Computed values

KYGe₂Br₈ (P-1, No. 2)
functional: r2SCAN+rVV10
hole mass (at 18° from [1−10]): 0.80 m_e
hole mass (at 13° from [11−1]): 2.5 m_e
hole mass (at 23° from [101]): 6.0 m_e

LaTi₃O₇ (P2₁/m, No. 11)
functional: r2SCAN+U
hole mass (along b): 6.0 m_e
hole mass (at 16° from a): 30 m_e

Ag₃PaCl₈ (C222, No. 21)
functional: r2SCAN+rVV10
hole mass (along b): 1.1 m_e
hole mass (along a): 2.2 m_e
hole mass (along c): 2.3 m_e

CsBiZnTe₃ (Cmcm, No. 63)
functional: r2SCAN+rVV10
hole mass (along a): 0.34 m_e
hole mass (along c): 0.58 m_e
hole mass (along b): 0.91 m_e

Na₃LaAc₂Te₆ (C2/m, No. 12)
functional: r2SCAN+rVV10
hole mass (at 21° from [10−1]): 0.51 m_e
hole mass (along b): 1.9 m_e
hole mass (at 21° from [101]): 1.9 m_e

Ti₂Pt₂InBi (I-42d, No. 122)
functional: r2SCAN meta-GGA
hole mass (in the ab plane): 1.4 m_e
hole mass (along c): 1.4 m_e

KInCl3 (P-3)
functional: r2SCAN+rVV10
hole mass (in the ab plane): 3.1 m_e
hole mass (along c): 4.3 m_e

orthorhombic SiSe₂
functional: r2SCAN+rVV10
hole mass (along c): 1.1 m_e
hole mass (along a): 1.2 m_e
hole mass (along b): 3.4 m_e